Calculated properties

rhombohedral MnSc₂O [#160] / PBEsol / formation energy: -1.36 eV atom⁻¹
rhombohedral TeSO₆ [#148] / RPA@r2SCAN / formation energy: -0.61 eV atom⁻¹
monoclinic ordered Sn₀.₄Si₀.₆ [#12] / PET-OMat-S (machine-learned potential) / formation energy: 0.12 eV atom⁻¹
CdPb3Se3Te [R3m] / LDA / formation energy: -0.35 eV atom⁻¹
rhombohedral PdZrF₆ [#148] / r2SCAN / formation energy: -2.87 eV atom⁻¹
monoclinic ordered LaP₀.₂₅As₀.₂₅Sb₀.₅ [#10] / optB88-vdW (remark: doubtful: it includes the strain energy of another functional's geometry) / formation energy: -1.47 eV atom⁻¹
tetragonal WNbCu₃Al₃ [#99] / PET-OMAD-S (machine-learned potential) / formation energy: 0.01 eV atom⁻¹
Al3P2As [P-4m2] / SCAN (remark: doubtful: it includes the strain energy of another functional's geometry) / formation energy: -0.69 eV atom⁻¹
rhombohedral ordered Ga₀.₇₅Al₀.₂₅P₀.₇₅Sb₀.₂₅ [#160] / r2SCAN+D3(BJ) (remark: doubtful: it includes the strain energy of another functional's geometry) / formation energy: -0.41 eV atom⁻¹
orthorhombic Sc₂Mn₂CoNi₃ [#69] / HSE06 / formation energy: -0.46 eV atom⁻¹
tetragonal Rb₂SrIn [#123] / PET-OMat-S (machine-learned potential) / formation energy: 0.14 eV atom⁻¹
tetragonal NaGaSiO₄ [#82] / PBEsol / formation energy: -2.36 eV atom⁻¹
SrIn5 [P6/mmm] / optB86b-vdW / formation energy: -0.26 eV atom⁻¹
monoclinic ordered Bi₂Te₀.₇₅S₂.₂₅ [#6] / rVV10 / formation energy: -0.40 eV atom⁻¹
orthorhombic chromium tetraboride [#71] / RPA@r2SCAN / formation energy: -0.25 eV atom⁻¹
tetragonal calcium wolframate / LDA / formation energy: -3.02 eV atom⁻¹ [expt.: formation enthalpy -1645.2 kJ/mol, or -2.8419 eV/atom (scheelite, 298.15 K)]